Simulation summary

Crystal  Symmetry  Method  a-axis length [Å]  c-axis lattice parameter [Å]
AgCu<sub>3</sub>Al<sub>6</sub>  P3m1  r2SCAN  4.160  10.21